DFT results

ZnTe, doped with 10^20.15 cm⁻³ As, grown at 1000 °C with anion share 0.2 and 10^−1 bar of hydrogen, annealed at 450 °C was studied in VASP (PBEsol), where its log10 of the hole concentration in cm⁻³ equals 20.15, its log₁₀(solubility/cm⁻³) equals 20.49 and its solute supersaturation Δμ equals -0.212 eV. Within VASP (PBEsol with hybrid band edges), Ga-doped Ge with a doping level of 10^19.3 cm⁻³ and a growth temperature of 900 °C is found to have a log10 of the hole concentration in cm⁻³ of 19.30 and a solute supersaturation Δμ of -0.802 eV. In-doped Si with a doping level of 10^19.45 cm⁻³ and a growth temperature of 900 °C was studied in VASP (PBEsol with hybrid band edges), where its log10 of the hole concentration in cm⁻³ equals 18.82, its decimal logarithm of the compensation charge density in cm⁻³ equals 13.45 and its log₁₀(solubility/cm⁻³) equals 16.25. Within our DFT code (r2SCAN), GaAs (dopant: Cd, doping density: 10^17.5/cm³, growth: 675 °C at anion share 0.4) is found to have a log10 of the hole concentration in cm⁻³ of 17.44, an acceptor binding energy of 0.0278 eV and a solute supersaturation Δμ of -0.591 eV. Within HSE (33% exact exchange) defect energies in mass action, beryllium-doped GaP containing 30 mol% GaAs, with a dopant concentration of 10^18 cm⁻³, after growth in 10^−1 bar of hydrogen at 650 °C and anion share 0.57 followed by annealing at 550 °C is found to have a log10 of the hole concentration in cm⁻³ of 17.92, a log₁₀(solubility/cm⁻³) of 18.62 and a solute supersaturation Δμ of -0.230 eV. GaAs (dopant: Zn, doping density: 10^20/cm³, growth: 500 °C at anion share 0.6) was studied in VASP (PBEsol with hybrid band edges), where its log10 of the hole concentration in cm⁻³ equals 19.73, its acceptor binding energy equals 0.0223 eV, its decimal logarithm of the compensation charge density in cm⁻³ equals 19.23 and its solute supersaturation Δμ equals 0.151 eV. Within HSE06 defect energies in mass action, WSe₂ (dopant: As, doping density: 10^19.85/cm³, growth: 600 °C at anion share 0.15) is found to have a log10 of the hole concentration in cm⁻³ of 18.90 and a solute supersaturation Δμ of 0.375 eV. WS₂ (dopant: Ta, doping density: 10^20.5/cm³, growth: 1100 °C at anion share 0.8) was studied in VASP (PBEsol), where its log10 of the hole concentration in cm⁻³ equals 20.50, its log₁₀(solubility/cm⁻³) equals 20.97 and its solute supersaturation Δμ equals -0.373 eV. SnS–10% SnSe solid solution with 10^20.05 cm⁻³ Na doping, grown at 300 °C (anion share 0.85) was studied in VASP (PBEsol with hybrid band edges), where its log10 of the hole concentration in cm⁻³ equals 20.05, its decimal logarithm of the compensation charge density in cm⁻³ equals 15.59, its log₁₀(solubility/cm⁻³) equals 19.60 and its solute supersaturation Δμ equals 0.132 eV. Within VASP (PBEsol), magnesium-doped AlSb with a dopant concentration of 10^17.6 cm⁻³, annealed at 450 °C after growth at 600 °C, an anion share of 0.5 and a hydrogen partial pressure of 10^−1 bar is found to have a log10 of the hole concentration in cm⁻³ of 17.54, a decimal logarithm of the compensation charge density in cm⁻³ of 13.31 and a solute supersaturation Δμ of -0.512 eV. Within VASP (PBEsol with hybrid band edges), WSe₂ (dopant: As, doping density: 10^18/cm³, growth: 1000 °C at anion share 0.1) is found to have a log10 of the hole concentration in cm⁻³ of 17.02, an acceptor binding energy of 0.189 eV and a solute supersaturation Δμ of -0.611 eV. Within VASP (PBEsol with hybrid band edges), beryllium-doped GaAs with a dopant concentration of 10^19.9 cm⁻³, annealed at 350 °C after growth at 1000 °C, an anion share of 0.5 and a hydrogen partial pressure of 10^−3.5 bar is found to have a log10 of the hole concentration in cm⁻³ of 19.89, an acceptor binding energy of 0.0202 eV, a decimal logarithm of the compensation charge density in cm⁻³ of 17.68 and a solute supersaturation Δμ of -0.204 eV.